Computed values

A two-dimensional crystal of SnZrS₂Se₂ was studied in r²SCAN, where its ionization energy equals 6.25 eV.